Compound; Space group; Case; Theory; Result
fcc copper; -; +3% uniaxial strain along [111]; GFN1-xTB (tight binding); "energy difference ΔE with respect to the unstrained lattice 1.248 meV/atom; applied uniaxial stress (σ > 0 for tension) 1.461 GPa"
B2NAs; P-4m2; +2% biaxial strain in the (100) plane; GFN1-xTB (tight binding); "energy difference ΔE with respect to the unstrained lattice 12.25 meV/atom; mean biaxial stress (tension positive) 9.846 GPa"
rock-salt lead monoselenide; -; -2% uniaxial strain along [001]; DFT (PBE); "energy difference ΔE with respect to the unstrained lattice 4.821 meV/atom; applied uniaxial stress (σ > 0 for tension) -2.618 GPa"
breithauptite (nickel monoantimonide); -; -3% uniaxial strain along [0001]; SevenNet-l3i5 (machine-learned potential); "energy difference ΔE with respect to the unstrained lattice 6.178 meV/atom; applied uniaxial stress (σ > 0 for tension) -3.825 GPa"
cubic indium monophosphide; F-43m; +1.5% uniaxial strain along [001]; DFT-LDA; "energy difference ΔE with respect to the unstrained lattice 1.042 meV/atom; applied uniaxial stress (σ > 0 for tension) 0.942 GPa"
rhombohedral GaAlO3; R3m; -0.5% biaxial strain in the (0001) plane; PET-OMat-S+D3(BJ) (machine-learned potential); "energy difference ΔE with respect to the unstrained lattice 0.606 meV/atom; mean biaxial stress (tension positive) -1.863 GPa"
α-titanium; -; +0.8% biaxial strain in the (0001) plane; PET-MAD-S 1.6 (machine-learned potential); "energy difference ΔE with respect to the unstrained lattice 1.430 meV/atom; mean biaxial stress (tension positive) 1.635 GPa"
c-boron monoarsenide; -; +2.4% uniaxial strain along [111]; PBE+D3; "energy difference ΔE with respect to the unstrained lattice 7.612 meV/atom; applied uniaxial stress (σ > 0 for tension) 7.248 GPa"
ZB gallium monoarsenide; -; -3% biaxial strain in the (001) plane; r²SCAN+D3(BJ); "energy difference ΔE with respect to the unstrained lattice 17.33 meV/atom; mean biaxial stress (tension positive) -4.251 GPa"
SrCd; Pm-3m; +1.12% shear strain between [001] and [110]; SevenNet-0 (machine-learned potential); "energy difference ΔE with respect to the unstrained lattice 0.150 meV/atom; shear stress component 0.126 GPa"
rhombohedral NaYSe2; R-3m; -2.4% biaxial strain in the (0001) plane, other dimensions held; revPBE; "energy difference ΔE with respect to the unstrained lattice 10.46 meV/atom; mean biaxial stress (tension positive) -2.701 GPa"
ScInN2; P3m1; -3% biaxial strain in the (0001) plane; DFT-LDA; "energy difference ΔE with respect to the unstrained lattice 18.76 meV/atom; mean biaxial stress (tension positive) -7.136 GPa"